Simulation summary

Within DFT-r2SCAN, K2BiNbO6 (P23) is found to have a magnetization M of 0.00 μ_B/atom. Within SCAN, Na3InN2 (sodium indium nitride) (Ia-3, no. 206) is found to have a density of 4.04 g/cm^3. Within DFT-r2SCAN, Zr9Al8C6 (zirconium aluminum carbide) (P-3, no. 147) is found to have a magnetization M of 0.00 μ_B/atom. Lu6Ir7Ga16 intermetallic (Fm-3m, no. 225) was studied in DFT-r2SCAN, where its modulus of elasticity in shear equals 48 GPa and its Young's modulus (Y) equals 130 GPa.